DFT results

According to r2SCAN meta-GGA, an O atom (bonded to 1 Ga and 2 Zn; 2.94 Å from the defect) at an O vacancy holding one H (charge -1; as H on metal; the missing O was bonded to 2 In and 1 Ga; nearest metals Ga at 2.0 Å, In at 2.6 Å, In at 2.9 Å, Ga at 2.9 Å and Zn at 3.3 Å) in low-density non-crystalline InGaZnO4 (mass density 5.53 g/cm³) (remark: such values missed their lab check; a learned potential made the glass; metals trap two of the electrons, and in HSE06 such forms are almost never as stable as charge +1; the sign means little, as η is near 1) has a C_Q (e²qQ/h) of ¹⁷O of 3.54 MHz and a ηQ of 1. At the HSE06 hybrid DFT level, substitutional Sn on the P site in freestanding single-layer black phosphorus (remark: the same atoms are lower as another defect; such values missed their lab check) shows a (1+/0) donor level above the valence band of -0.22 eV, a (1+/0) donor level below the conduction band of 1.81 eV and a (+1/0) charge transition level relative to the vacuum level of -5.67 eV. At the LAK on r2SCAN geometries level, an O atom (neighbours Ga at 1.88 Å (which has 4 O), In at 2.08 Å (6 O), In at 2.16 Å (5 O); 3.24 Å from the defect) at an O vacancy holding two H (charge +1; as H2; the missing O was bonded to 1 In, 2 Ga and 1 Zn; nearest metals Ga at 2.1 Å, Ga at 2.3 Å, In at 2.4 Å, Zn at 2.8 Å and Ga at 3.4 Å) in amorphous phase of In-Ga-Zn-O with 2:3:1 cation stoichiometry (remark: not checked against measurements; a learned potential made the glass; this form is never the stable one in HSE06) shows a ¹⁷O isotropic hyperfine coupling constant of -102 MHz, a principal ¹⁷O HFCC (smallest in magnitude) of -94.0 MHz, a principal ¹⁷O hyperfine coupling constant of intermediate magnitude of -94.0 MHz and a ¹⁷O hyperfine coupling Azz (largest-magnitude principal value) of -119 MHz. At the PBEsol + Landauer transport level, the F interstitial at a (101) twin boundary in C54-phase TiSi2 (solute density 2.49 per nm², axis labels chosen so that a < b < c) (remark: the same calculation in r2SCAN missed its lab check on pure metals' clean boundaries; may not be converged) shows an excess specific resistance relative to the clean boundary of 0.551 fΩ m², a specific resistance of 1.52 fΩ m², a mean electron reflectance of 49.5 % and an areal Landauer conductance of 0.3251 ×10¹⁵ S/m². At the r2SCAN+rVV10 level, the reaction O-H* + O-Mg(C5H5)* → (O)2Mg* + CpH (later ligand exchange; following O-H* + MgCp2 → O-Mg(C5H5)* + CpH; the grafted Mg is bonded to one O and one OH of the surface) on amorphous SiO2 with 4.1 OH/nm² (1.45 nm² supercell) (remark: one patch of a glass that a learned potential made) shows a Bader net atomic charge on the reacting O atom, transition state of -1.56 e, a Bader net atomic charge on the reacting H atom, transition state of 0.41 e and a Bader net atomic charge on the reacting Mg atom, transition state of 1.75 e. According to RPBE//rev-vdW-DF2, breakdown of Ru(CO)4* into Ru(CO)3* and CO* on an Ru(0001) surface carrying a preadsorbed O layer of 7.9 atoms per nm² (supercell area of 1.02 nm²) (remark: the clean surface's value is doubtful) has a change in transition-state energy from the clean surface, with both energies relative to the gas of 1.46 eV. According to a collision-limit estimate on ωB97M-V//PBE0-D3(BJ) with Lindemann falloff, the gas-phase reaction IrCl(CO)3 → IrCl(CO)2 + CO (remark: not checked against measurements) has a lg(k_upper / s⁻¹) at 300 °C, 100 Pa of N2 of 2.7. According to r2SCAN meta-GGA, Ta_i in baddeleyite-type hafnium oxide (M_tot = 1 μ_B at q = 0, M_tot = 0 μ_B at q = -1) (remark: such barriers missed their lab check, and real ones can be far lower) has a classical activation energy for electron capture at charge 0, from the CC diagram of 0.02 eV and a non-radiative electron-capture barrier by Marcus theory, starting from charge state 0 of 0.02 eV. According to r2SCAN meta-GGA, an In atom (bonded to 6 O; 3.73 Å from the defect) at an O vacancy holding one H (charge -1; as H on metal; the missing O was bonded to 2 In and 1 Ga; nearest metals In at 1.7 Å, In at 1.8 Å, In at 2.1 Å, In at 3.0 Å and In at 3.6 Å) in amorphous phase of In-Ga-Zn-O with 4:1:1 cation stoichiometry (remark: not checked against measurements; a learned potential made the glass; it may ionize in a larger cell; metals trap two of the electrons, and in HSE06 such forms are almost never as stable as charge +1; without the cell's charged background, about 0.2 eV higher per unit of positive charge; with the core hole its sign may differ) has an initial-state indium 1s core-electron binding energy minus its mean value in the film without defects of -0.16 eV and an initial-state In 1s core-level binding energy shift relative to the same atom in the defect-free structure of 0.07 eV. According to r2SCAN on r2SCAN+rVV10 geometries, a surface Mo atom (bonded to 10 Mo, and to Cl of the adsorbate; level with the adsorbate-free surface's top heavy atom; one of 8 alike) beside the adsorbed product of the step MoCl3* → MoCl2* + Cl* (earlier: MoCl5 dissociates at its bond to Cl, then the fragment gives Cl to the face) on adsorbate-free Mo (110) facet (0.89 nm⁻² coverage) (remark: the product may have lower forms) has a net Bader charge of the molybdenum atom in the ground state of 0.14 e, a QTAIM charge of Mo in the presence of the core hole, including the hole's charge of -0.28 e and a range of initial-state Mo 3d5/2 core-level shifts among like atoms (max − min) of 0.11 eV. According to scalar-relativistic r2SCAN, an isolated pair of neutral Ga and Hg atoms (lowest electronic state found) has a highest occupied one-electron energy level at an internuclear separation of 1.4 Å of -4.53 eV, a highest occupied one-electron energy level at an internuclear separation of 1.5 Å of -4.37 eV, a highest occupied one-electron energy level at an internuclear separation of 1.6 Å of -4.24 eV, a highest occupied one-electron energy level at an internuclear separation of 1.8 Å of -4.03 eV, a highest occupied one-electron energy level at an internuclear separation of 2 Å of -3.86 eV and a highest occupied one-electron energy level at an internuclear separation of 2.2 Å of -3.70 eV. At the rev-vdW-DF2 level, SiCl3N(CH3)2 adsorbed on Si-terminated NbSi2(10-12) shows a change in zero-point energy upon adsorption of 0.02 eV, a net charge of the adsorbed species by Bader analysis of 0.01 e, an adsorbate-induced work function change, one adsorbate per 1.53 nm² of -0.38 eV and a maximum harmonic vibrational wavenumber of the adsorbate of 3033 cm⁻¹. According to B2GP-PLYP-D3(BJ)//ωB97X-D3(BJ), the gas-phase dissociative electron attachment e⁻ + Si(OMe)2(OtBu) → Si(OMe)2 + OtBu⁻ (remark: not checked against measurements) has a thermochemical onset at 0 K of 1.13 eV. According to optB88-vdW//rev-vdW-DF2, Ru(acac)3 adsorbed on Ru/Si-terminated CsCl-type RuSi(110) (acac: acetylacetonate) (remark: the same calculation in rev-vdW-DF2 missed its lab check) has a binding energy to the surface (negative if bound) of -1.32 eV and an E_f (vs. Ru(s), CH4(g), H2O(g), H2(g)) of 15.10 eV. According to rev-vdW-DF2, additional Si adatom on Ir(111) already carrying 7.8 Si atoms/nm² (supercell area of 1.03 nm²) has a net charge of the adsorbed species by Bader analysis of 0.67 e, an adsorbate-induced work function change of -0.01 eV and a maximum harmonic vibrational wavenumber of the adsorbate of 284 cm⁻¹. According to r2SCAN ΔSCF, the metal atom (of those within 4 Å) whose 1s level changes most at interstitial H (charge +1) in In-Zn-O in the amorphous phase (In:Zn at. ratio 1:3) (remark: not checked against measurements; a learned potential made the glass; without the cell's charged background, about 0.2 eV higher per unit of positive charge; some sites include a lasting rearrangement of the glass) has a Zn 2p XPS binding-energy shift from the element's average in the defect-free film (mean over 15 Zn-occupied sites) of 0.20 eV, a lowest shift in Zn 2p core-electron binding energy (ΔCEBE) among 15 zinc sites, measured from the zinc mean in the defect-free film of -0.33 eV and a Zn 2p core-level binding energy shift relative to the Zn average in the defect-free film (maximum over 15 sites where the atom is Zn) of 0.96 eV. At the rev-vdW-DF2 level, Ta(NH)I2 adsorbed on N-terminated ε-TaN(10-11) (remark: this method missed its lab check) shows an E_f (vs. Ta(s), HI(g), NH3(g), H2(g)) of -5.85 eV. According to transition-state theory on optB88-vdW//r2SCAN+rVV10, the reaction [C5H14NSi]* + SiH2(NEt2)2 → NEt2* + [C5H14NSi]SiH2(NEt2)* (SiH2(NEt2)2 = bis(diethylamino)silane) at a full inhibitor layer of (dimethylamino)trimethylsilane (bound by SiMe3(NMe2) → SiC5H14N* + ½ H2; 2.0 per nm²) on bare W(110) (1.48 nm² cell, gas at 10 Pa) (remark: not checked against measurements; from a constrained structure, not a true saddle; the final products' energy is unknown; with estimated vibrations) has a log10 of the site-normalized net reaction rate in s⁻¹ at 150 °C, with competing channels neglected of -42.2, a log10 of the site-normalized net reaction rate in s⁻¹ at 250 °C, with competing channels neglected of -34.8 and a log10 of the site-normalized net reaction rate in s⁻¹ at 350 °C, with competing channels neglected of -29.8. At the ωB97M-V/C-PCM//B3LYP-D4 level, the aqueous cleavage of the Si-Sb bond of SiH2(OH)-SbH2 (a cluster model of antimony-doped silicon) by HF (3 added explicit waters, c(etchant) = 1 mol/L, along the associative path) (remark: this method missed its lab check; the change with temperature is unreliable) shows a log₁₀(k_TST/s⁻¹) per bond (80 °C, [etchant] = 1 M) of 2.3. According to HSE06 (partly with r2SCAN force constants) + T-matrix and Boltzmann transport, Ni on Sn's site in rutile SnO2 (space group P42/mnm) (neutral, 1e20 defects/cm³) (remark: the same calculation in r2SCAN missed its lab check) has a mean inverse phonon lifetime at 1.5 THz from the defect mass difference alone of 0.19 ns⁻¹, a mean inverse phonon lifetime at 2 THz from the defect mass difference alone of 0.65 ns⁻¹, a mean inverse phonon lifetime at 3 THz from the defect mass difference alone of 4.1 ns⁻¹, a mean inverse phonon lifetime at 4 THz from the defect mass difference alone of 20 ns⁻¹, a mean inverse phonon lifetime at 6 THz from the defect mass difference alone of 40 ns⁻¹ and a mean inverse phonon lifetime at 8 THz from the defect mass difference alone of 29 ns⁻¹. At the HSE06 on r2SCAN geometries level, an O atom (bonded to 2 In and 1 Ga; 3.61 Å from the defect) at interstitial H (charge -1; as a hydroxyl; nearest metals In at 2.6 Å, In at 2.8 Å, In at 2.8 Å, In at 2.9 Å and Ga at 3.0 Å) in In-Ga-O in the amorphous phase (In:Ga at. ratio 3:1) (remark: such values missed their lab check; a learned potential made the glass; the structure isn't a minimum in HSE06; it may ionize in a larger cell; metals trap two of the electrons, and in HSE06 such forms are almost never as stable as charge +1; includes a lasting rearrangement of the glass) shows a C_Q (e²qQ/h) of ¹⁷O of 5.89 MHz. At the r2SCAN with a full core hole level, the O atom (of those within 4 Å) whose 1s level changes most at an O vacancy (charge +2) in amorphous phase of In-Ga-Zn-O with 1:3:6 cation stoichiometry (remark: such values missed their lab check; a learned potential made the glass; some sites aren't minima in HSE06; some sites include a lasting rearrangement of the glass) shows a standard deviation (1σ) of the O K-edge absorption centroid shift over 17 sites of 0.27 eV, a 3-site average of the K-edge NEXAFS centroid shift for O bonded to 2 Ga and 1 Zn, with respect to the same atom in the defect-free cell of -0.18 eV, a shift of the centroid of the O K-edge absorption (relative to the same atom without the defect, mean over the 3 sites where it's bonded to 1 In, 1 Ga and 1 Zn) of 0.00 eV and a shift of the centroid of the O K-edge absorption (relative to the same atom without the defect, mean over the 4 sites where it's bonded to 1 In, 1 Ga and 2 Zn) of 0.06 eV. According to RPBE ΔSCF on r2SCAN+rVV10 geometries, a C atom (bonded to H and 2 C; one of 2 alike) of intact adsorbed thiophene on bare Cu(111) (coverage 1.14 per nm²) (remark: its lab check passed, but had no case like this) has a C 1s core-level binding energy relative to EF (calibrated against one experimental peak) of 284.61 eV. At the transition-state theory with Eckart tunneling on CCSD(T)//ωB97X-D3(BJ) level, the gas-phase formation of BHCl2 and SiHCl3 from BCl3 and SiH2Cl2 via ligand exchange (remark: not checked against measurements) shows a log10 k at 100 °C (high-pressure limit, k in cm³ molecule⁻¹ s⁻¹) of -29.0, a log10 k at 200 °C (high-pressure limit, k in cm³ molecule⁻¹ s⁻¹) of -25.9, a log10 k at 300 °C (high-pressure limit, k in cm³ molecule⁻¹ s⁻¹) of -23.9 and a log10 k at 400 °C (high-pressure limit, k in cm³ molecule⁻¹ s⁻¹) of -22.5.